Computed values

## reduced-density amorphous InGaZnO4 (ρ = 4.75 g cm⁻³), Zn atom (bonded to 4 O at 1.92 to 2.01 Å), defect-free, quenched sample 8
LAK on r2SCAN geometries results
remark: such values missed their lab check; a learned potential made the glass
⁶⁷Zn quadrupole coupling constant (C_Q): 33.2 MHz

## MoBr4(g) + 2 HCOOH(g) → Mo(s) + 2 CO2(g) + 4 HBr(g)
optB88-vdW//rev-vdW-DF2 results
remark: this method missed its lab check, putting depositions too far uphill
reaction energy from total electronic energies: 1.10 eV
Gibbs free energy change at 200 °C for gaseous reactants and products each at 1 bar: -0.98 eV
Gibbs free energy change at 300 °C for gaseous reactants and products each at 1 bar: -1.32 eV
Gibbs free energy change at 400 °C for gaseous reactants and products each at 1 bar: -1.67 eV

## bare Si(100), with buckled dimers (p(2×2)), I atom (in I3Ti; bonded to Ti) of reacted TiI4 (split into I3Ti (on Si) and I (on Si)), coverage 0.85 per nm²
r2SCAN ΔSCF on r2SCAN+rVV10 geometries results
remark: not checked against measurements; other products may be lower; less sure, as electrons probably drifted into a level that the hole pulls down
core-level I 3d5/2 binding-energy shift (relative to I bonded to Ti in gaseous titanium tetraiodide): -1.55 eV
final-state (screening) part of the I 3d5/2 shift (relative to I bonded to Ti in gaseous titanium tetraiodide): -1.68 eV

## single O2 molecule on suspended graphene with a one-ring hexavacancy whose 6 edge carbons are substituted by oxygen, at the transition state for passing through
RPBE-D3(0) on r2SCAN+rVV10 geometries results
total spin magnetic moment: 2 μB

## IrAl [Pm-3m], unsupported 2.96-nm-thick nanosheet with (110) faces, made, 14 atomic layers, 300 K, current along [001]
PBEsol + non-self-consistent spin-orbit coupling on rescaled r2SCAN geometries results
remark: not checked against measurements
ballistic conductance per unit width G/W: 15.4 G₀/nm
ballistic electrical conductance divided by cross-section area: 0.402 ×10¹⁵ S/m²
Sharvin conductance per unit area relative to the bulk value: 1.23
σ/σ_bulk in the constant relaxation time approximation with τ = τ_bulk: 1.01

## bare (0001) face of ruthenium, (2,4-dimethylpentadienyl)(ethylcyclopentadienyl)ruthenium adsorbed on a full inhibitor layer of aniline (bound by aniline → C6H6N* + ½ H2; 1.9 per nm²), 1.57 nm² cell
rev-vdW-DF2//r2SCAN+rVV10 results
remark: not checked against measurements
non-dissociative adsorption energy (negative if bound): -0.90 eV

## gas-phase dissociative electron attachment e⁻ + AlMe2(OAc) → AlMe(OAc)⁻ + CH3
PBE0-D3(BJ)//ωB97X-D3(BJ) results
remark: not checked against measurements
thermochemical threshold at 0 K: 2.77 eV

## SiH2(NHtBu)2 adsorbed on amorphous HfO2 with 6.7 OH per nm², coverage 0.42 per nm², intact
r2SCAN+rVV10 results
remark: not checked against measurements; one small patch, and a learned potential made the glass
adsorption energy, defined as E(adsorbate/surface) − E(surface) − E(free adsorbate): -1.35 eV

## Si–N scission reaction between F⁻ and a water-solvated silicon nitride cluster (Si(NH2)3-NHSiF3), 3 further explicit waters, etchant at 1 mol/L, associative path
LC-ωPBE-D3(BJ)/SMD//B3LYP-D4 results
remark: this method missed its lab check; ωB97M-V's Si-N barriers are far below those from measured etch rates
largest free energy barrier at 25 °C measured from the reactants or any preceding minimum: 91.5 kJ/mol
log10 k (Eyring, per bond, k in s⁻¹, 25 °C, 1 M etchant): -3.2

## InAl7N8 [Cm], Cl at an interstitial site (Cl_i), an ordered alloy
HSE results
Cl–N nearest-neighbour bond length for charge +1: 1.68 Å
Cl–N nearest-neighbour bond length for charge 0: 2.06 Å
Cl–Al nearest-neighbour bond length for charge -1: 2.08 Å

## initially bare NiSi(010), in the setting Pnma, whose b is the shortest axis, after adsorbing 0.9 H per nm², reaction 1/2 H2(g) → H(surface), 1.13 nm² cell
rev-vdW-DF2//r2SCAN+rVV10 results
remark: not checked against measurements; the starting surface has a lower form
coverage-averaged reaction energy, 0 → this coverage: -0.53 eV

## formation of SiH3(OH) and GeH4 from H2O and SiH3(GeH3) in aqueous solution, undissociated molecules at 1 mol/L in pure water, no explicit solvent
ωB97M-V/SMD//B3LYP-D4 results
remark: checked against only a few measurements
change in Gibbs energy on reaction at 25 °C: -68.0 kJ/mol
electronic reaction energy ΔE: -53.3 kJ/mol